First-principles data

Crystal & Symmetry & Case & Functional & Result & lab value \\
\hline
K$_{4}$Nb$_{3}$O$_{8}$F$_{2}$ & Cmmm & NM calculation & r2SCAN meta-GGA & crystallographic density D$_{x}$ 4.23 g/cm3; cohesive energy 5.61 eV atom⁻¹; DOS at E$_{F}$ 0.179 per eV per atom & - \\
ReAlSi & I4mm & - & r2SCAN meta-GGA & crystallographic density D$_{x}$ 9.92 g/cm3; cohesive energy 5.78 eV atom⁻¹ & - \\
barium selenide Ba$_{5}$Se$_{4}$ & I4/m & - & r²SCAN+rVV10 & crystallographic density D$_{x}$ 4.66 g/cm3; E$_{hull}$ (compound itself excluded from the hull) 42 meV per atom; cohesive energy 4.52 eV atom⁻¹; DOS at E$_{F}$ 0.48 per eV per atom & - \\
ThNb4C5 & C2/m & - & r2SCAN meta-GGA & crystallographic density D$_{x}$ 8.54 g/cm3; E$_{hull}$ (compound itself excluded from the hull) 104 meV per atom; cohesive energy 7.49 eV atom⁻¹; DOS at E$_{F}$ 0.34 per eV per atom & - \\
scandium iridium boride ScIr$_{3}$B$_{2}$ & P6/mmm & - & GGA-PBE & crystallographic density D$_{x}$ 13.64 g/cm3; cohesive energy 7.05 eV atom⁻¹; DOS at E$_{F}$ 0.17 per eV per atom & - \\
Eu$_{3}$Be$_{3}$Si$_{2}$As & P$\bar{6}$m2 & - & r²SCAN+rVV10 & crystallographic density D$_{x}$ 5.86 g/cm3; cohesive energy 4.14 eV atom⁻¹; DOS at E$_{F}$ 0.60 per eV per atom & - \\
Am-In compound AmIn & P4/mmm & - & r2SCAN meta-GGA & crystallographic density D$_{x}$ 10.15 g/cm3; cohesive energy 2.80 eV atom⁻¹; DOS at E$_{F}$ 1.01 per eV per atom & - \\
AgYTe2 & P-3m1 & - & r²SCAN+rVV10 & crystallographic density D$_{x}$ 6.62 g/cm3; E$_{hull}$ (compound itself excluded from the hull) 6 meV per atom; cohesive energy 4.21 eV atom⁻¹ & AgYTe2 (trigonal, CuScS2 type, P3m1): density 6.6 g/cm³ (X-ray) \\
lithium thallium fluoride LiTlF$_{4}$ & I4$_{1}$/a & - & r2SCAN meta-GGA & crystallographic density D$_{x}$ 6.75 g/cm3; E$_{hull}$ (compound itself excluded from the hull) -34 meV per atom; cohesive energy 3.60 eV atom⁻¹ & - \\
scandium hafnium oxide Sc$_{2}$Hf$_{5}$O$_{13}$ & P1 & - & r2SCAN meta-GGA & crystallographic density D$_{x}$ 8.77 g/cm3; E$_{hull}$ (compound itself excluded from the hull) 48 meV per atom; cohesive energy 7.61 eV atom⁻¹ & - \\
moganite (SiO$_{2}$) & C2/c & - & r2SCAN meta-GGA & crystallographic density D$_{x}$ 2.63 g/cm3; E$_{hull}$ (compound itself excluded from the hull) -388 meV per atom; cohesive energy 6.47 eV atom⁻¹ & SiO2 (amorphous, fused quartz glass): density 2.2 g/cm³ (293 K); SiO2 (α): cohesive energy 1851 kJ/mol (0 K, from formation enthalpies) \\
rubidium antimonide RbSb & P2$_{1}$2$_{1}$2$_{1}$ & - & GGA-PBE & crystallographic density D$_{x}$ 3.83 g/cm3; E$_{hull}$ (compound itself excluded from the hull) -36 meV per atom; cohesive energy 2.17 eV atom⁻¹ & density 4.08 g/cm³ (X-ray) \\
cesium palladium fluoride Cs$_{2}$PdF$_{7}$ & I4/mmm & - & r2SCAN meta-GGA & crystallographic density D$_{x}$ 4.49 g/cm3; cohesive energy 3.21 eV atom⁻¹ & - \\
Sr3Sc2O5Se & P4/mmm & - & r2SCAN meta-GGA & crystallographic density D$_{x}$ 4.65 g/cm3; E$_{hull}$ (compound itself excluded from the hull) 27 meV per atom; cohesive energy 6.01 eV atom⁻¹ & - \\
Tl$_{3}$O(NO$_{2}$) & Pm & - & r2SCAN meta-GGA & crystallographic density D$_{x}$ 7.31 g/cm3; cohesive energy 3.30 eV atom⁻¹ & - \\
Ta3WC3 & P2/m & no spin & r2SCAN meta-GGA & crystallographic density D$_{x}$ 15.07 g/cm3; cohesive energy 8.37 eV atom⁻¹; DOS at E$_{F}$ 0.275 per eV per atom & - \\
titanium nitride Ti$_{2}$N & P6$_{3}$mc & - & r2SCAN meta-GGA & crystallographic density D$_{x}$ 4.90 g/cm3; E$_{hull}$ (compound itself excluded from the hull) 65 meV per atom; cohesive energy 6.11 eV atom⁻¹; DOS at E$_{F}$ 0.58 per eV per atom & Ti2N (P42/mnm): density 4.913 g/cm³ (X-ray density) \\
PbSCl & C2/m & - & r²SCAN+rVV10 & crystallographic density D$_{x}$ 5.49 g/cm3; E$_{hull}$ (compound itself excluded from the hull) 36 meV per atom; cohesive energy 3.42 eV atom⁻¹ & - \\
Lu$_{2}$HfH$_{2}$O$_{4}$ & Imm2 & - & r2SCAN meta-GGA & crystallographic density D$_{x}$ 9.71 g/cm3 & - \\
sodium iron sulfide Na$_{8}$Fe$_{3}$S$_{8}$ & C2 & - & r2SCAN meta-GGA & crystallographic density D$_{x}$ 2.48 g/cm3; cohesive energy 3.52 eV atom⁻¹ & - \\
hafnium palladium germanide HfPdGe & F$\bar{4}$3m & - & r2SCAN meta-GGA & crystallographic density D$_{x}$ 10.46 g/cm3; cohesive energy 5.56 eV atom⁻¹ & - \\
AlMoSCl4 & P4/n & - & r²SCAN+U+rVV10 & crystallographic density D$_{x}$ 3.16 g/cm3; E$_{hull}$ (compound itself excluded from the hull) 277 meV per atom & - \\
BaSrScAlTe$_{5}$ & Cmc2$_{1}$ & - & r2SCAN meta-GGA & crystallographic density D$_{x}$ 5.10 g/cm3; E$_{hull}$ (compound itself excluded from the hull) 28 meV per atom; cohesive energy 4.03 eV atom⁻¹ & - \\
rubidium potassium chromium bromide RbKCrBr$_{4}$ & P2$_{1}$ & - & r²SCAN+rVV10 & crystallographic density D$_{x}$ 3.60 g/cm3; cohesive energy 3.18 eV atom⁻¹ & - \\